First-principles data

Within GGA-PBEsol, MgZr5ScSn in Amm2 is found to have a bulk modulus of 92 GPa.
The Pb(Zr) defect (site 1 of 2) in Hf3Zr4TaN8 in R-3m (1 out of 8) was studied in HSEsol, where its density of states within about 0.4 eV of the Fermi level equals 0.270 states/eV per atom.
the (110) VCo2Ga3 surface in P4/mmm (7.9 Å thick) was studied in DFT-LDA, where its work function equals 4.85 eV.
The S(Cl) defect (site 2 of 2) in NiCl2 in P6_3mc (1 out of 16) was studied in DFT-LDA, where its net spin moment of the cell equals 15 μB and its largest spin moment on one atom equals 1.380 μB.
Cu substituting for Fe (site 3 of 4) in Mg3NbFe8 in Cm (1 in 24) was studied in r²SCAN, where its lattice constant a equals 8.549 Å, its lattice constant b equals 4.914 Å, its lattice constant c equals 8.512 Å, its mean distance from the doped site to its 6 nearest neighbours equals 2.491 Å and its change in volume per atom equals 0.333 %.
Within PET-OMat-S (machine-learned potential), the (10-10) TaMo7 surface in R-3m (3.9 Å thick) is found to have a surface energy of 2.84 J/m2.
Within GGA-PBEsol, CuMoO4 in Cmcm is found to have a shear modulus (Hill average) of 32.29 GPa, a Young's modulus (Hill average) of 83.82 GPa, a largest spin moment on one atom of 0.625 μB, a Poisson's ratio (Hill average) of 0.298, a longitudinal speed of sound in a polycrystal of 4.795 km/s and a transverse speed of sound in a polycrystal of 2.572 km/s.
Within GGA-PBEsol, Rb2VF2Br4 in I4/mmm (remark: doubtful) is found to have a hole mass (harmonic mean over directions) of 3.453 m_e.
A (101) thin film of LaYAu4 (film thickness ~10 Å) was studied in HSEsol+SOC, where its calculated band gap equals 0.00 eV.
The V(B)^{0} defect in Mg2Ir5ZnB2 in P4/mbm (40-atom supercell, elemental reference states) was studied in r²SCAN, where its defect formation energy equals 2.46 eV.
ZrTiB in Cm was studied in HSE, where its volume equals 15.0 Å³/atom.
Within r²SCAN, the Ca(i)^{0} defect in Ba4Ca5 in I4/mmm (27-atom supercell, Ca-rich conditions) is found to have a defect formation energy of 1.37 eV.